Simulation summary

orthorhombic O4SiSn (space group Cmmm, no. 65), neutral antisite Sn on the Si sublattice, 24 atoms per supercell, pure elements as reference by PBEsol (remark: doubtful) → defect formation energy 3.1 eV
trigonal CoNi2Si6 (space group P-3m1, no. 164) by PBE → volume 13 Å³ per atom
monoclinic GeSi3Ti2 (space group C2, no. 5), (1 0 0)-oriented surface, film 4.2 angstroms in thickness by PBEsol → work function 4.3 eV
trigonal CGeSi (space group P3m1, no. 156), (11-20)-oriented surface, film 10.0 angstroms in thickness by PBE → surface energy 0.6 J/m²
hexagonal CoRh (space group P63/mmc, no. 194) by PBEsol → bulk modulus 228 GPa
TiGe2O6 (space group C2) by HSE06 → theoretical smallest direct gap 5.848 eV
trigonal AlCaCuSb2 (space group P3m1, no. 156) by PBEsol (remark: without LO-TO splitting) → top optical phonon 314 cm⁻¹
tetragonal Co3Ni2Pt2 (space group I4/mmm, no. 139), substitutional Ag impurity at the Pt site, 25% Ag substitution by LDA → density of states within about 0.4 eV of the Fermi level 1.378 states/eV per atom, spin polarisation near the Fermi level -56.06 %, net spin moment of the cell 13.34 μB, largest spin moment on one atom 1.751 μB
monoclinic NbSe2SnTe2 (space group P2/m, no. 10), two-dimensional crystal, 2 layers thick by rev-vdW-DF2 → cleavage energy 0.3 J/m²
rhombohedral C2NbZr (space group R-3m, no. 166) by SevenNet-0 (machine-learned potential) → volume 12 Å³ per atom
tetragonal CuInTe2 (copper indium telluride) (space group I-42d, no. 122), (1 1 0)-oriented surface, film 4.4 angstroms in thickness by RPBE → ionization potential 4.8 eV
B2 CoFe (space group Pm-3m), (110) surface, 4.0 Å film by r2SCAN → net moment 2.3 μB per atom
GaAl2P3 (space group C222), Ge substituting for Al (site 1 of 3), 1 in 8 by PET-MAD-S 1.6 (machine-learned potential) → substitution energy 1.5 eV
orthorhombic Cu2Ti (space group Cmcm, no. 63), (0 0 1)-oriented surface, film 4.4 angstroms in thickness by EAM (force field) (remark: doubtful) → surface energy 1.6 J/m²
triclinic GeMg4N8Si2Sn (space group P1, no. 1) by PBEsol → hole mass (harmonic mean over directions) 1.944 m_e, energy of mixing from Mg2GeSiN4 and Mg2SnSiN4 in the Pc structure 7.863 meV/atom
monoclinic Al5As3P2 (space group Cm, no. 8), (0 1 0)-oriented surface, film 4.0 angstroms in thickness by PBE → electron affinity 3.7 eV
trigonal C2SiZr (space group P3m1, no. 156) by HSE06@PBE → theoretical smallest direct gap 1.978 eV
hexagonal NbP3Ta2 (space group P-62m, no. 189), (10-10)-oriented surface, film 19.7 angstroms in thickness by r2SCAN → density of states within about 0.2 eV of the Fermi level 0.268 states/eV per atom
orthorhombic HfSi2Ti (space group Pmc21, no. 26), (0 1 0)-oriented surface, film 10.2 angstroms in thickness by PBE → density of states within about 0.2 eV of the Fermi level 0.682 states/eV per atom
Mg2SiO4 (space group Fd-3m), neutral Mg vacancy, 28-atom cell, from the pure elements by PBEsol → defect formation energy 8.3 eV
Cu2InAlO4 (space group P-3m1) by HSE06+D4 → theoretical band gap 2.0 eV
WMo2Si6 (space group C222), (001) surface, 6.6 Å film by PBEsol → mean distance to the nearest neighbour 2.522 Å, distance between the film's outermost nuclei 4.469 Å, shortest distance between two atoms 2.443 Å
rhombohedral AlGaO3 (space group R32, no. 155), neutral Ga vacancy defect, 40 atoms per supercell, pure elements as reference by PBE → defect formation energy 8.3 eV
Bi2Se2Te, neutral Te vacancy defect in a sheet, 35 atoms per supercell by PBEsol → electron affinity 4.8 eV
LaAlGe (lanthanum aluminum germanide), (110)-oriented slab, slab thickness of about 8 Å by r2SCAN → theoretical band gap 0.0 eV
trigonal SSe3W2 (space group P3m1, no. 156), neutral Se vacancy defect (site 3 of 3), 24 atoms per supercell, pure elements as reference by optB88-vdW (remark: doubtful: it includes the strain energy of another functional's geometry) → defect formation energy 2.5 eV
D022 NbPd3, neutral Pd vacancy defect (site 1 of 2), 36-atom supercell, Nb-rich conditions by r2SCAN (remark: doubtful: it includes the strain energy of another functional's geometry) → defect formation energy 1.1 eV
tetragonal HfO6Sr2Ti (space group P4/mmm, no. 123) by RPBE → volume 14 Å³ per atom
orthorhombic MoW (space group Imma, no. 74), (0 0 1)-oriented surface, film 8.9 angstroms in thickness by LDA → density of states within about 0.2 eV of the Fermi level 0.888 states/eV per atom
hexagonal HfMo3N6Nb2 (space group P-6m2, no. 187) by r2SCAN → density of states within about 0.4 eV of the Fermi level 0.445 states/eV per atom
monoclinic Ni3Sn4 (space group C2/m, no. 12), (1 1 0)-oriented surface, film 11.6 angstroms in thickness by LDA → work function 4.6 eV
monoclinic Ge2Si3 (space group Cm, no. 8), substitutional Sb impurity at the Si site (site 4 of 6), 1/18 substitution by r2SCAN → substitution energy 1.1 eV